Computed values

With r²SCAN, we obtain for K4IBrCl2F4 (space group Amm2) (-4.5% biaxial strain in the (001) plane) a calculated minimum direct band gap of 2.255 eV.

With evGW0@r2SCAN, we obtain for KN3 (space group R-3m, no. 166) a calculated minimum direct band gap of 7.708 eV.

Calculations on MgScIrCu (space group F-43m, no. 216) with PBEsol yield a θD^el of 291.6 K.

Calculations on PbZn3S2Se2 (space group Pm, no. 6) with HSE06 yield an atomic volume of 24.8 Å^3/atom.

Calculations on In3GaS4 (space group Pm, no. 6) with PBEsol yield an atomic volume of 22.2 Å^3/atom.

With PBEsol+DMFT, we obtain for HfTaNbMo3 (space group Cmm2) (on the lattice of TiTaNbMo3) a calculated bandgap of 0.00 eV.

Calculations on FePb (space group P6/mmm, no. 191) with MACE-MPA-0 (machine-learned potential) yield a softest optical mode frequency at q = 0 (negative if unstable) of 54.47 cm-1.

Calculations on LaAuSi (space group I-4m2, no. 119) with MACE-MPA-0 (machine-learned potential) yield a softest optical mode frequency at q = 0 (negative if unstable) of 56.05 cm-1.